Within rVV10, MgNiO3 [R-3] (remark: doubtful) is found to have a CBM effective mass of 4.69 mₑ. PbSiGe16C2 [Pm] was studied in PET-MAD-S 1.6 (machine-learned potential), where its ΔH$_{f}$ equals 0.3 eV atom⁻¹. Within r2SCAN+D3(BJ), a silicon atom occupying a gallium lattice site (Si$_{Ga}$) (3-fold site) in GaB$_{3}$N$_{2}$P$_{2}$ [Cm] (substitution level 1/4) is found to have a mean distance between the dopant and its 3 nearest neighbours of 1.810 Å and an atomic volume change ΔΩ/Ω$_{0}$ of -0.979 %. A copper atom occupying a silver lattice site (Cu$_{Ag}$) in La$_{6}$AuAg [C2/m] (substitution level 1/4) was studied in DFT-r2SCAN, where its near-Fermi-level density of states (DOS, window half-width ≈ 0.4 eV) equals 1.126 states/eV per atom. A neutral copper interstitial defect (Cu$_{i}$) in InGa$_{6}$P$_{2}$As$_{5}$ [Imm2] (28 atoms per supercell, pure elements as reference) was studied in TM (remark: doubtful: it includes the strain energy of another functional's geometry), where its E$_{form}$ equals 1.9 eV. Na$_{2}$TiNi$_{2}$S$_{4}$ [C2/m] was studied in DFT-r2SCAN, where its atomic volume equals 17 Å^3/atom. VW [Fd-3m] was studied in DFT-r2SCAN, where its a-axis lattice constant equals 6.155 Å. Within BEEF-vdW, the (110) surface plane of MnFe$_{2}$PdNi$_{2}$ [P4/mmm] (3.7-Å-thick slab) (remark: doubtful) is found to have a spin polarization around the Fermi energy of -59.53 %. Within HISS, the (11-20) surface plane of Sc$_{4}$Ag$_{2}$ZnGa [R-3m] (4.7-Å-thick slab) is found to have a vacuum work function of 3.7 eV. An arsenic atom occupying a niobium lattice site (As$_{Nb}$) in potassium niobate [Pm] (substitution level 1/8) was studied in r2SCAN0 (remark: doubtful: the cells may differ in a second way, such as a distortion that only some of them made, so their differences needn't come from the stated change), where its calculated maximum bandgap in the neighbourhood of the Fermi energy equals 4.141 eV and its calculated energy separation between the highest filled and lowest empty states equals 4.141 eV. The (010) surface plane of SrAuIn [Pnma] (9.5-Å-thick slab) was studied in DFT-r2SCAN, where its near-Fermi-level density of states (DOS, window half-width ≈ 0.2 eV) equals 0.444 states/eV per atom. Mg$_{2}$HgO$_{3}$ [C2/m] was studied in DFT (LDA) (remark: doubtful: it includes the strain energy of another functional's geometry), where its ΔH$_{f}$ equals -2.2 eV atom⁻¹. The (100) surface plane of WZnAl$_{2}$ [I-4m2] (3.7-Å-thick slab) was studied in SCAN+rVV10, where its vacuum work function equals 4.1 eV. Pt$_{2}$Ag$_{3}$ [R-3m] was studied in DFT-HSE06 (remark: doubtful: it includes the strain energy of another functional's geometry), where its ΔH$_{f}$ equals -0.1 eV atom⁻¹. A neutral As vacancy (site 3 of 3) in Ga3Al4As7 [R3] (28-atom cell, from the pure elements) was studied in rSCAN (remark: doubtful: it includes the strain energy of another functional's geometry), where its E$_{form}$ equals 4.7 eV. Within DFT-HSE06, the (110) surface plane of cerium monoxide [Fm-3m] (12.2-Å-thick slab) (remark: doubtful: it includes the strain energy of another functional's geometry) is found to have a γ$_{surf}$ of 1.6 J m-2. Within DFT-r2SCAN, a cobalt atom occupying an aluminum lattice site (Co$_{Al}$) in Nb$_{4}$AlC$_{3}$ MAX phase (dopant: Co, 16.7%) is found to have a near-Fermi-level density of states (DOS, window half-width ≈ 0.4 eV) of 0.291 states/eV per atom, a spin polarization around the Fermi energy of -16.13 %, a total magnetic moment per cell of 2.076 μB and a maximum local spin moment of 2.077 μB. Within DFT-HSE06, a tin atom occupying a silicon lattice site (Sn$_{Si}$) in CdZn$_{3}$Si$_{2}$O$_{8}$ [Imm2] (substitution level 1/4) (remark: doubtful: it includes the strain energy of another functional's geometry) is found to have a substitution energy E$_{sub}$ of 3.2 eV. Ga$_{4}$AlN$_{2}$As$_{3}$ [R3m] was studied in DFT-r2SCAN, where its a-axis lattice constant equals 3.671 Å and its length of lattice vector c equals 45.49 Å. Within r2SCAN+D4, the (010) surface plane of InAl$_{3}$P$_{4}$ [Cm] (9.8-Å-thick slab) is found to have a γ$_{surf}$ of 0.9 J m-2. Within DFT-PBEsol, the (100) surface of WVO4 [Pmn21] (7.0 Å film) (remark: doubtful) is found to have a vacuum work function of 4.5 eV. Within DFT-r2SCAN, the (10-10) surface plane of V$_{3}$Mo$_{3}$Si$_{2}$ [R32] (9.7-Å-thick slab) is found to have a near-Fermi-level density of states (DOS, window half-width ≈ 0.2 eV) of 0.800 states/eV per atom. The (010) surface plane of Ti$_{3}$VC$_{2}$N$_{2}$ [C2/m] (7.5-Å-thick slab) was studied in mBEEF, where its vacuum work function equals 3.7 eV. Within DFT-PBEsol, MgPt$_{2}$Al [P4/mmm] is found to have a ΔH$_{f}$ of -1.0 eV atom⁻¹.